Calculated properties

With r2SCAN meta-GGA, we obtain for Pd5Pt [P-62m] an incompressibility of 196 GPa.

Calculations on Ag2CdZn3Ga2S8 [P1] with revPBE0 yield a theoretical lowest direct bandgap of 3.450 eV.